At the r2SCAN level, monoclinic GdTaO4 (gadolinium tantalate) [P2/c] (remark: without LO-TO splitting) shows an ω_max(Γ) of 808 cm⁻¹. At the PET-OMAD-S (machine-learned potential) level, CdZn3Se2STe [Cm] (remark: without LO-TO splitting) shows an ω_max(Γ) of 271 cm⁻¹. At the r2SCAN level, delafossite PtCoO2 (under biaxial strain of +2.4% in the (0001) plane) (remark: without LO-TO splitting) shows an ω_max(Γ) of 725 cm⁻¹. Measurements on unstrained PtCoO2 (delafossite, R-3m) find a highest zone-centre phonon of 728 cm⁻¹ (A1g, highest of Raman-active modes only, Raman scattering). According to PET-OMat-S (machine-learned potential), tetragonal BeZnGe2As4 [I-4] (remark: without LO-TO splitting) has an ω_max(Γ) of 501 cm⁻¹. At the r2SCAN+rVV10 level, trigonal Hf2SnS3Te3 [P3m1] (remark: without LO-TO splitting) shows an ω_max(Γ) of 302 cm⁻¹. According to PET-OMAD-S (machine-learned potential), trigonal VWSi2C4 [P3m1] (in the HfWSi2C4 lattice) (remark: without LO-TO splitting) has an ω_max(Γ) of 707 cm⁻¹. According to PET-OMAD-S (machine-learned potential), WV2TaC4 [Pmm2] (remark: without LO-TO splitting) has an ω_max(Γ) of 700 cm⁻¹. At the HSE06 level, tetragonal CuGa3Sb2Se2 [P-4m2] (in the CuGa3As2Se2 lattice) (remark: without LO-TO splitting) shows an ω_max(Γ) of 286 cm⁻¹.